Simulation summary

clean GaAs(001)-c(4×4)β, strained by −3.0% in its plane, neutral P atom on As's site, 1.20 nm² cell; HSE06-D3(BJ)//r²SCAN+rVV10 (remark: r2SCAN+rVV10 missed its lab check); E$_{seg}$, L8 → L1 (negative if favorable) 0.43 eV; segregation energy from the eighth atomic layer to the second atomic layer (a fourfold site next to two anions) (negative if favourable) 0.09 eV; segregation energy from the eighth atomic layer to the second atomic layer (a threefold site next to one anion) (negative if favourable) 0.27 eV; E$_{seg}$, L8 → L4 (negative if favorable) -0.10 eV; E$_{seg}$, L8 → L6 (negative if favorable) 0.01 eV